DFT results

Crystal	Case	Theory	Remark	Quadrupole coupling C_Q of ¹⁷O [MHz]
a-InGaZnO4 model prepared by cooling at 270 K/ps	O atom (bonded to 1 In and 2 Ga; 2.88 Å from the defect) at an O vacancy (charge 0; the missing O was bonded to 2 In, 1 Ga and 1 Zn; nearest metals Ga at 1.5 Å, Zn at 2.2 Å, In at 2.3 Å, In at 2.8 Å and Ga at 3.3 Å)	HSE06 on r²SCAN geometries	such values missed their lab check; a learned potential made the glass	6.15
amorphous In-Zn-O with In:Zn = 5:1	O atom (bonded to 3 In and 1 Zn at 2.10 to 2.21 Å), defect-free, melt-quenched sample 2	LAK on r²SCAN geometries	such values missed their lab check; a learned potential made the glass	-1.04